First-principles data

PBEsol gives Fe3MnNi8 [C2/m] a density of 8.908 g/cm³, a mean distance to the nearest neighbour of 2.454 Å, a lattice constant a of 8.573 Å, a lattice constant b of 4.953 Å, a lattice constant c of 6.077 Å and a β of the conventional cell of 90.32 °.